According to PBEsol, monoclinic MgK₂SiTeSe₃ (Cm, monoclinic) (remark: doubtful) has a hole mass (harmonic mean over directions) of 0.742 m_e.
According to HSE06, triclinic HfTi₃CN₂ (P1, triclinic) (-2.4% uniaxial strain along [100]) has a theoretical band gap of 0.0 eV.
At the r2SCAN level, VCr2B4 (Immm) shows a formation energy of -0.5 eV/atom.
According to LDA, trigonal TiZr₃SSe₇ (P3m1, trigonal) has a density of states within about 0.4 eV of the Fermi level of 0.244 states/eV per atom.
According to vdW-DF2, monoclinic Sc₄ZrO (C2/c, monoclinic) (+3% uniaxial strain along [100]) has a density of states within about 0.4 eV of the Fermi level of 1.234 states/eV per atom.
At the SevenNet-0 (machine-learned potential) level, tetragonal Sc₅Bi₄Se (I4/mmm, tetragonal) shows a bulk modulus of 61 GPa.
According to HSE06, a nanosheet of WMoS₃Se (remark: without LO-TO splitting) has a highest zone-center phonon of 461 cm-1.
At the SOGGA level, C8H6O4S2W (P-1) (at 1 GPa) shows a theoretical smallest direct gap of 1.795 eV.
At the PBEsol level, Ca4TiSiO8 (Cmmm) (remark: without LO-TO splitting) shows a highest zone-center phonon of 883 cm-1.
At the rSCAN level, tetragonal Mg₂KAlTe₄ (I4̄2m, tetragonal) (remark: doubtful: it includes the strain energy of another functional's geometry) shows a formation energy of -0.9 eV/atom.
According to PBEsol, hexagonal MoIr₃Co₂ (P6̄m2, hexagonal) has a density of states within about 0.2 eV of the Fermi level of 0.985 states/eV per atom, a spin polarisation near the Fermi level of -6.81 % and a largest spin moment on one atom of 1.587 μB.
At the HSE06 level, hafnon (HfSiO₄) (+1% biaxial strain in the (001) plane, other dimensions held) shows a theoretical band gap of 7.1 eV. In experiments on unstrained HfSiO4 (amorphous), the band gap is 6.0 eV.
According to PET-MAD-S 1.6+D3(BJ) (machine-learned potential), monoclinic C₄H₉NO₄Se (Pc, monoclinic) (at 3 GPa) has a volume of 8 Å³/atom.
According to PBEsol, cubic TaCo₄Au (F4̄3m, cubic) (spins ferromagnetic) has a volume of 12 Å³/atom.
According to PBEsol, trigonal Ni₃AuSn₂ (P3m1, trigonal) has a formation energy of -0.2 eV/atom.
According to PBEsol, trigonal AuPd₂AgSn₂ (P3m1, trigonal) has a theoretical band gap of 0.0 eV.
At the SevenNet-0 (machine-learned potential) level, tetragonal AgAu₂InSb₂ (P4̄m2, tetragonal) (remark: doubtful: it relaxed to a cell whose proportions differ from the given one's by over 8%) shows a formation energy of -0.1 eV/atom.
According to PET-OMAD-S (machine-learned potential), monoclinic Pb₃Cd₂S₂Te₃ (Cm, monoclinic) has a volume of 28 Å³/atom.
According to r2SCAN, hexagonal BaMnCO₃F₂ (P6₃/m, hexagonal) (spins alternating (0001) planes) has a theoretical band gap of 3.5 eV.
At the PBEsol level, La5Ag4Sn (P4/mmm) shows a density of states within about 0.2 eV of the Fermi level of 1.085 states/eV per atom.
According to HSE06, monoclinic InGa₃Al₄As₈ (C2, monoclinic) has a theoretical band gap of 1.7 eV.
At the SevenNet-l3i5 (machine-learned potential) level, rhombohedral Rh₃Ag₂ (R3̄m, rhombohedral) shows a formation energy of 0.1 eV/atom.
At the HSE06 level, orthorhombic Pb₃O₄ (Pbam, orthorhombic) shows a theoretical smallest direct gap of 2.644 eV and a hole mass (harmonic mean over directions) of 0.663 m_e.
According to HSEsol, orthorhombic Eu₂PtCuAl₄ (Amm2, orthorhombic) has a theoretical band gap of 0.0 eV.
According to r2SCAN, trigonal Ba₃CaSn₂O₉ (P3̄m1, trigonal) (-3% biaxial strain in the (10-10) plane, other dimensions held) has a density of states within about 0.4 eV of the Fermi level of 0.811 states/eV per atom, an energy relative to the unstrained cell of 26.68 meV/atom and a mean in-plane stress, positive in tension of -9.562 GPa.
According to r2SCAN, monoclinic Cs₄RhO₄ (C2/m, monoclinic) has a largest spin moment on one atom of 1.629 μB.
At the r2SCAN level, orthorhombic Pt₁₀CdIn (Cmmm, orthorhombic) (+0.8% biaxial strain in the (001) plane) shows a lattice constant a of 4.047 Å, a lattice constant b of 12.14 Å, a lattice constant c of 7.797 Å, a density of 18.88 g/cm³, a mean distance to the nearest neighbour of 2.789 Å and a shortest distance from In to its first shell of neighbours of 2.806 Å.
At the TPSSh level, MgCd3Zn2S6 (Cm) shows a theoretical band gap of 2.5 eV.
At the r2SCAN level, monoclinic Ca₂ZnSb₂ (C2/m, monoclinic) (-1% biaxial strain in the (010) plane) shows a density of states within about 0.2 eV of the Fermi level of 0.072 states/eV per atom, an energy relative to the unstrained cell of 1.495 meV/atom and a mean in-plane stress, positive in tension of -0.854 GPa.
At the HLE17 level, rhombohedral Bi₂Te₃ (+0.8% uniaxial strain along [0001]) shows a hole mass (harmonic mean over directions) of 0.234 m_e. Experiment gives unstrained Bi2Te3 (R-3m) a hole mass of 0.21 m_e (300 K).
According to rVV10, monoclinic RuCuAl₄ (C2/m, monoclinic) (remark: doubtful: it includes the strain energy of another functional's geometry) has a formation energy of -0.3 eV/atom.
According to PBEsol+SOC, rhombohedral NiO (R3̄m, rhombohedral) has a largest spin moment on one atom of 1.261 μB and a largest orbital moment on one atom, in size of 0.121 μB. In the lab, it shows an ordered moment of 2 μB (rhombohedral, for Ni, neutron diffraction).